[DD-RSH-CAM] Ga3Al3P4As2 [Cm, no. 8], neutral Al-site vacancy (VAl) (next to 4 P), 36-site supercell (remark: doubtful: the moment doesn't fit the electron count, so bands are partly filled on this k-mesh): calculated largest Eg near the Fermi energy = 1.448 eV, calculated HOMO-LUMO energy gap ΔEHL = 0.000 eV, total spin moment ms of the cell = 1.5 μ_B, largest single-site spin moment (m_max) = 0.306 μ_B
[r2SCAN] (10-10)-oriented LaPdIn surface [P-62m, no. 189], 6.6 Å thick: E_vac − EF = 2.57 eV
[PBEsol] Fr4IrO4 [C2/m, no. 12], neutral Fr-site vacancy (VFr) (6-fold site), 36-site supercell (remark: not the ground state; doubtful): calculated largest Eg near the Fermi energy = 0.238 eV
[r2SCAN] gupeiite (triiron silicide), substitutional Co on the Si site (CoSi), site fraction 1/8: substitution energy E_sub = 0.51 eV
[WC] (001)-oriented VNbO4 surface [I4_1/a, no. 88], 10.1 Å thick (remark: doubtful: it includes the strain energy of another functional's geometry): surface energy = 0.43 J m⁻²
[vdW-DF3-opt1] Pb7SnS6Se2 [P-1, no. 2], neutral Pb-site vacancy (VPb) (next to 3 S and 3 Se), 32-site supercell: calculated largest Eg near the Fermi energy = 0.517 eV, calculated HOMO-LUMO energy gap ΔEHL = 0.517 eV
[mBEEF] TiSnS3Se [Imm2], (110) surface, 15.1 Å film (remark: doubtful: it includes the strain energy of another functional's geometry): surface energy = 0.25 J m⁻²
[HISS] CoPt2 [I4/mmm], (100) surface, 6.7 Å film (remark: doubtful: it includes the strain energy of another functional's geometry): surface energy = 2.04 J m⁻²
[LDA] (11-20)-oriented ordered Mg0.5Cd0.5S0.5Se0.5 surface [P3m1, no. 156], 10.4 Å thick: calculated smallest direct gap = 1.973 eV
[PBEsol+DMFT] MnFeAu4Ag12 [P-1]: largest screened d-shell local moment in the paramagnetic phase = 3.826 μ_B, maximum short-time (τ = 0) d-shell moment = 3.903 μ_B
[r2SCAN] ordered Rb0.5Cs0.5Au2As0.5P0.5 [F222, no. 22]: mean bond length at the As site for 4-fold coordination = 2.443 Å
[r2SCAN] (010)-oriented strontium zirconium selenide surface [Pnma, no. 62], 3.9 Å thick: electron affinity (EA) = 4.45 eV
[SevenNet-l3i5 (machine-learned potential)] NbTa7Mo [Imm2]: transverse elastic wave velocity in the polycrystal = 1.367 km s⁻¹, Debye temperature derived from elastic moduli = 176.5 K
[HSEsol] MgHf5Ir6 [Immm, no. 71]: density of states N(E) averaged over approximately EF ± 0.4 eV = 0.386 states/eV per atom
[PET-OMAD-S (machine-learned potential)] ZrPt6Zn5 [Cmmm, no. 65]: bulk modulus = 184 GPa
[r2SCAN] (110)-oriented MgWRh2 surface [P4/mmm, no. 123], 8.1 Å thick: density of states N(E) averaged over approximately EF ± 0.2 eV = 0.715 states/eV per atom